r2SCAN+rVV10 run on (001)-oriented polar orthorhombic Hf0.5Zr0.5O2 (space group Pca2_1) between short-circuited (110)-oriented tantalum electrodes, 8 cation planes thick, ordered alloy, bcc Ta strained to fit the film, abrupt single-domain model, polarization counted from cubic fluorite, at the interface that the polarization points toward (remark: not checked against measurements) finished: areal density of contacts from the film's Hf to the electrode's Ta = 18.9 per nm², shortest length of contacts from the film's Hf to the electrode's Ta = 2.96 Å, mean length of contacts from the film's Hf to the electrode's Ta = 3.51 Å